Calculations on Ba2Ag2Zn4GaPb (C2) with PET-MAD-S 1.6 (machine-learned potential) (remark: doubtful) yield an excess enthalpy over a mechanical mixture of Imm2 BaAgZn2Ga and Imm2 BaAgZn2Pb of -8.721 meV per atom.